First-principles data

With r2SCAN+D4, we obtain for Al2GeSiTe2 (P-3m1) (element: Te) a surface tellurium vacancy formation energy of 3.23 eV.

Calculations on MgSc2HfTe6 (Fdd2) with r2SCAN+rVV10 yield a surface tellurium vacancy formation energy of 2.47 eV.

Calculations on rhombohedral CaLa2Te4 (R-3m, #166) (element: Te) with r2SCAN+rVV10 yield a surface tellurium vacancy formation energy of 3.54 eV.

With r2SCAN+D4, we obtain for rhombohedral Lu6Y4Te15 (R-3c, #167) a surface tellurium vacancy formation energy of 3.60 eV.